Computed values

According to r2SCAN+rVV10, the etch step *ReCl4 + *Cl → ReCl5(g) (the Re is an adatom, and takes Cl from the terrace) on Re(0001) with 3.8 Cl per nm² on its terrace (1.05 nm² cell) (remark: not checked against measurements) has a reaction energy (to the adsorbed products, before desorption) of 0.51 eV.
According to rev-vdW-DF2//r2SCAN+rVV10, HNMe2 adsorbed on Ge(100)-(2×1), with one OH and one H on each dimer, and every OH on the same side of the row (adsorbed without dissociation, 0.78/nm²) (remark: not checked against measurements) has an adsorption energy (negative if bound) of -0.81 eV.
According to rev-vdW-DF2, the band of the O-H stretch of hydrogen-bonded OH bonded to two Hf (one mode per cell) at the reacting site after the step O-H* + HfCl4 → O-HfCl3* + HCl on hydroxylated monoclinic HfO2(-111) with terminal and bridging OH densities of 2.3 and 2.3 nm⁻² respectively (1.3 nm² per periodic cell) (remark: not checked against measurements; the product may have lower forms) has an infrared intensity (per cell, field normal to the surface) of 26 km/mol.
At the rev-vdW-DF2 level, the reaction CH3C(C)CHC(C)CH3* → CH3C(C)CH* + CH3CC* on Ru(0001) precovered with 3.9 N per nm² (1.02 nm² cell) (remark: not checked against measurements; the layer rearranges into a higher form than its reference, and a lower one may exist; the search may have missed a lower arrangement of the layer) shows a reaction energy (each species adsorbed separately) of 0.80 eV.
At the transition-state theory on r2SCAN+rVV10 level, the reaction O-H* + SiMe(NMe2)3 → O-SiMe(NMe2)2* + HNMe2 (SiMe(NMe2)3 = tris(dimethylamino)(methyl)silane) on amorphous Al2O3 surface with an OH density of 7.2 nm⁻² (cell footprint 1.11 nm², gas pressure set to 10 Pa) (remark: this method missed its lab check on sticking probabilities; a higher saddle may lie on the way; one patch of a glass that a learned potential made; the slab has a lower form) shows a Arrhenius activation energy of the reaction from the adsorbed state (250 °C) of 0.67 eV, a log10 of the prefactor of the reaction from the adsorbed state in s⁻¹ (250 °C) of 11.7, a log10 of the rate constant of the reaction from the adsorbed state in s⁻¹ (250 °C) of 5.3 and a log10 of the reaction probability per collision (250 °C) of -7.1.
At the LC-ωPBE-D3(BJ)/SMD//B3LYP-D4 level, the aqueous reaction Si(CH3)3(NHSiH3) + H3PO4 → Si(CH3)3(OP(O)(OH)2) + SiH3(NH2) (undissociated molecules at 1 mol/L in pure water, no explicit solvent) (remark: checked against only a few measurements) shows a Gibbs energy of reaction at 25 °C of -48.3 kJ/mol.
At the ωB97M-V//ωB97X-D3(BJ) level, the gas-phase ion-pair formation e⁻ + SiF2(OMe) → SiF2⁻ + OCH3⁺ (rearranged) + e⁻ (remark: not checked against measurements) shows a thermochemical threshold energy at 0 K of 9.58 eV.
According to r2SCAN, Cr incorporated on the Si sublattice in 4H-silicon carbide (quasi-cubic Si site, spin moment 2 μB in charge state 0 and 3 μB in charge state -1) (remark: this method missed its lab check) has a transition level above valence band (0/-1) of 2.20 eV and a transition level below conduction band (0/-1) of 0.41 eV. In experiments on SiC (4H, P63mc), the defect level below the conduction band is 0.74 eV (for Cr, acceptor).
At the HISS level, a near-interface Ge dangling bond with three Ge back-bonds at GeO2/Ge(001) in model 2 (in the germanium, 2.3 Å away from interface 1) (remark: one site in one model; the same calculation in HSE06 failed its lab check on Si and SiC) shows an effective correlation energy U (charge 0) of 0.41 eV.
At the r2SCAN+rVV10 level, the reaction Ru(dmbd)(CO)3 → C9H9O3Ru* + H* (by C-H scission; Ru(dmbd)(CO)3 = tricarbonyl(2,3-dimethylbutadiene)ruthenium) on amorphous WO3 surface bearing 4.1 OH groups per square nanometer, a model of the native oxide on W metal (in-plane cell area 1.46 nm²) (remark: not checked against measurements; one patch of a glass that a learned potential made) shows a reaction energy (from the separated reactants to the adsorbed products) of 0.67 eV.
At the optB88-vdW//rev-vdW-DF2 level, the surface reaction Al(acac)(ads) → Al(ads) + acac(ads) on Mo(110) (acac: acetylacetonate) (remark: the same calculation in rev-vdW-DF2 missed its lab check; DFT didn't follow the whole path) shows an activation barrier from the adsorbed reactant of 0.61 eV.
At the ωB97M-V//ωB97X-D3(BJ) level, the gas-phase dissociative electron attachment e⁻ + SiMeI → SiI + CH3⁻ (remark: not checked against measurements) shows a thermochemical threshold energy at 0 K of 3.05 eV.
According to r2SCAN, an O atom (bonded to 1 In and 2 Ga; 3.25 Å from the defect) at an O vacancy (charge +2; the missing O was bonded to 1 In and 2 Ga; nearest metals Ga at 1.7 Å, Ga at 1.9 Å, In at 2.2 Å, In at 3.2 Å and Ga at 3.5 Å) in amorphous oxide of In and Ga in the atomic ratio 1:2 (remark: not checked against measurements; a learned potential made the glass; without the cell's charged background, about 0.2 eV higher per unit of positive charge; with the core hole its sign may differ) has an initial-state O 1s binding-energy shift (relative to its element's mean in the defect-free film) of -0.03 eV and an initial-state O 1s binding-energy shift (relative to the same atom without the defect) of -0.23 eV.
According to r2SCAN+rVV10//rev-vdW-DF2, TiCl4* on TiSi2(131) (C54 phase, Si/Ti termination, cell with a < b < c) (remark: the same calculation in rev-vdW-DF2 missed its lab check on binding energies) has a harmonic free energy of adsorption at 10 Pa (200 °C) of -2.15 eV, a harmonic free energy of adsorption at 10 Pa (300 °C) of -1.88 eV and a harmonic free energy of adsorption at 10 Pa (400 °C) of -1.61 eV.
At the r2SCAN on r2SCAN+rVV10 geometries level, a C atom (bonded to 3 H and C; one of 3 alike) of intact adsorbed Y(MeCp)3 on α-cristobalite SiO2(101) with 4.9 Q³ silanols/nm² (surface concentration Γ = 0.61 nm⁻²) shows a Bader charge of C (ground state) of 0.01 e, a Bader charge of C (with the core hole, counting its charge) of -1.11 e and an adsorbate's gain of Bader electrons with the core hole (which overstates the charge transfer) of 0.06.
At the PBEsol on r2SCAN geometries level, an extra Y atom in hydrogenated amorphous silicon nitride (SiN:H) with 20% H (charge +1, mean over cells) (remark: not checked against measurements; the glass is a bond-switching model; a lower path may be missing) shows a barrier to migrate 10 Å from its lowest site of 3.70 eV.